First-principles data

Crystal	Case	Theory	Remark	lg(A/s⁻¹) for the forward reaction of the adsorbed reactant, T = 250 °C	log10[k(250 °C)/s⁻¹] for the adsorbed precursor state reacting
bare Ru(0001) slab	reaction [C8H17S]* + HfCp(NMe2)3 → NMe2* + [C8H17S]Hf(C5H5)(NMe2)2 (HfCp(NMe2)3 = (cyclopentadienyl)tris(dimethylamido)hafnium) at a full inhibitor layer of 1-octanethiol (bound by OctSH → C8H17S* + ½ H2; 5.7 per nm²), surface cell area 1.57 nm², p = 10 Pa	transition-state theory on r2SCAN+rVV10	not checked against measurements; from a constrained structure, not a true saddle; with estimated vibrations	8.4	-82.3